Simulation summary

Formula	Symmetry	Method	Remark	Result
monoclinic barium bismuth oxide	C2/m	DFT-r2SCAN	-	E_hull (compound itself excluded from the hull) -21 meV/atom
HgBe3F6	R3m	r2SCAN+rVV10	with spin-orbit coupling	E_hull (compound itself excluded from the hull) 71 meV/atom
Ga16W2O24Se3S	Pm	HSE06+D3	-	E_hull (compound itself excluded from the hull) 38 meV/atom
Mo2Mn3Ge3	P63/mcm	DFT-r2SCAN	-	E_hull (compound itself excluded from the hull) 39 meV/atom; electronic density of states at the Fermi level N(EF) 0.39 per eV per atom
La3Cu3Bi4	I-43d	DFT-r2SCAN	with spin-orbit coupling	E_hull (compound itself excluded from the hull) 43 meV/atom
InSn2Te2Se	Imm2	DFT-r2SCAN	-	E_hull (compound itself excluded from the hull) 84 meV/atom; electronic density of states at the Fermi level N(EF) 0.34 per eV per atom
AuO	I41/a	DFT-r2SCAN	with spin-orbit coupling	E_hull (compound itself excluded from the hull) 57 meV/atom
Be6Al4Si8C11N4	P3m1	r2SCAN+rVV10	-	E_hull (compound itself excluded from the hull) 36 meV/atom; cohesive energy per atom 6.09 eV atom⁻¹
Cu2Ag6Zn3Si2	I-43m	DFT-r2SCAN	-	E_hull (compound itself excluded from the hull) 86 meV/atom; electronic density of states at the Fermi level N(EF) 0.19 per eV per atom
BaSnGe	Pnma	DFT-r2SCAN	-	E_hull (compound itself excluded from the hull) 41 meV/atom
Bi2Mn2O7	I-42d	r2SCAN+U	with spin-orbit coupling	E_hull (compound itself excluded from the hull) 51 meV/atom
BaTeF6	P21	r2SCAN+rVV10	-	E_hull (compound itself excluded from the hull) 18 meV/atom